Formula; Symmetry; Theory; Remark; Energy of formation [eV/atom]
K6IrCrF12; R-3m; rSCAN; doubtful: it includes the strain energy of another functional's geometry; -2.78